{"formula": "Zn₃Cd₂STe₄", "sg": "#8", "case": "neutral sulfur vacancy (VS), 40-atom cell", "xc": "r²SCAN", "mean outward shift of the defect site's first shell of neighbours [Å]": 0.066, "largest shift of a host atom [Å]": 0.918}
{"formula": "Al₆Co₅", "sg": "#12", "case": "platinum-on-cobalt substitution (PtCo) (14-fold site), 1 in 15", "xc": "GGA-PBEsol", "density of states within about 0.4 eV of the Fermi level [states/eV per atom]": 0.451}
{"formula": "Pd₃PtFe₄", "sg": "#51", "case": "neutral palladium vacancy (VPd) (site 3 of 3), 32-atom cell, from the pure elements", "xc": "MACE-MPA-0 (machine-learned potential)", "formation energy [eV]": 1.7}
{"formula": "Sn₂AuAgSc₂S₈", "sg": "#44", "xc": "HSE", "energy of mixing from ScAgSnS4 and ScAuSnS4 in the Imma structure [meV/atom]": 0.339}
{"formula": "LaMg₄Ca₃", "sg": "#123", "case": "neutral calcium interstitial (Caᵢ), 32-atom cell, from the pure elements", "xc": "optB88-vdW", "remark": "doubtful: it includes the strain energy of another functional's geometry", "formation energy [eV]": 2.2}
{"formula": "V₃P", "sg": "#223", "case": "neutral interstitial oxygen atom (Oᵢ), 32-atom cell", "xc": "r2SCAN-L", "remark": "doubtful: the average over energy may be far from the value at the Fermi level itself, and can even change the other way", "density of states within about 0.4 eV of the Fermi level [states/eV per atom]": 0.620}
{"formula": "ZrTiN2", "sg": "P4mm", "case": "neutral N vacancy (site 4 of 6), 48-atom cell, from the pure elements", "xc": "GGA-PBEsol", "formation energy [eV]": 3.4}
{"formula": "Zn₂AuCa(010) slab", "sg": "#63", "case": "9.9 Å film", "xc": "r²SCAN", "remark": "doubtful", "density of states within about 0.2 eV of the Fermi level [states/eV per atom]": 0.539}
{"formula": "Bi₆O₈ICl", "sg": "#139", "xc": "MS1", "remark": "doubtful: the result may owe much to the strain of another method's geometry", "hole mass (harmonic mean over directions) [m_e]": 2.256}
{"formula": "Au₂MnNb", "sg": "#123", "xc": "GGA-PBEsol", "density of states within about 0.4 eV of the Fermi level [states/eV per atom]": 0.744, "largest spin moment on one atom [μB]": 3.771}
{"formula": "WMnGa₂O₈(100) slab", "sg": "#65", "case": "9.5 Å film", "xc": "r²SCAN", "surface energy [J/m2]": 2.0}
{"formula": "PdBa₂PH", "sg": "#11", "xc": "HSE", "volume [Å³/atom]": 26}
{"formula": "Bi₃GaAg₃S₈", "sg": "#166", "case": "neutral bismuth vacancy (VBi), 30-atom cell, from the pure elements", "xc": "r2SCAN+D3(BJ)+SOC", "remark": "doubtful: it includes the strain energy of another functional's geometry", "formation energy [eV]": 3.0}
{"formula": "La₅B₂N₄O₂", "sg": "#2", "case": "sulfur-on-oxygen substitution (SO), 1 in 4", "xc": "HSE", "density of states within about 0.4 eV of the Fermi level [states/eV per atom]": 0.194}
{"formula": "sodium nickelate(010) slab", "sg": "#59", "case": "4.5 Å film", "xc": "optB88-vdW", "calculated band gap [eV]": 0.0}
{"formula": "2H-WS2", "sg": "P63/mmc", "case": "Al substituting for W, 25% Al", "xc": "r²SCAN", "calculated gap between filled and empty levels [eV]": 0.000}